Calculated properties

compound; space group; system; method; remark; result
HgPAs; R3m, rhombohedral; -; DFT-PBEsol; without LO-TO splitting; highest zone-center phonon frequency 417 cm-1
ZrVNi2Ge4 (zirconium vanadium nickel germanide); P4mm, tetragonal; -; DFT-PBEsol; -; volume 15 Å³/atom
Zr2V3Mn; R-3m; -; DFT-r2SCAN; -; density of states within about 0.2 eV of the Fermi level 1.071 states/eV per atom
thortveitite-type Ca2As2O7; C2/m; -; G0W0+BSE; -; "binding energy of the lowest direct exciton 1.391 eV; energy of the lowest bright exciton 5.929 eV; refractive index at 589 nm with excitons 1.686"
intermetallic Mo3Cu; Immm, orthorhombic; -; DFT-r2SCAN; -; volume 15 Å³/atom
SrCa2Ga4; Immm; +3.6% biaxial strain in the (001) plane; r2SCAN+D4; -; calculated band gap 0.0 eV
Cs2Na2HgP2 (cesium sodium mercury phosphide); R-3m, rhombohedral; -; BLYP+D3(BJ); -; lowest optical phonon at the zone centre (negative if imaginary) 34.97 cm⁻¹
ScRu2P2 (scandium ruthenium phosphide); I4/mmm, tetragonal; -; TM; -; density of states within about 0.2 eV of the Fermi level 0.385 states/eV per atom
LuCoIrGe2 (lutetium cobalt iridium germanide); I-4m2, tetragonal; -0.75% (001) biaxial strain; DFT-PBEsol; -; lowest optical phonon at the zone centre (negative if imaginary) 94.95 cm⁻¹
intermetallic CdAuSn; F-43m, cubic; -; DFT-PBEsol; -; phonon-limited resistivity at 300 K 8 μΩ cm
BaTi2P2 (barium titanium phosphide); I4/mmm, tetragonal; -; DFT-HSE06; without LO-TO splitting; highest zone-center phonon frequency 382 cm-1
ordered Sr0.75Ca0.25O; Pm-3m, cubic; -; OFR2; -; energy of mixing from SrO and CaO in the Fm-3m structure 36.36 meV/atom